## PtRh$_7$ [#225], silver at the platinum position, 1/4 substitution
DFT (PBEsol) results
substitution energy: 1.2 eV

## Pt$_3$Se$_8$Sn [#164], niobium at the platinum position (site 1 of 2), 1/9 substitution
r2SCAN meta-GGA results
remark: doubtful: it includes the strain energy of another functional's geometry
substitution energy: -0.6 eV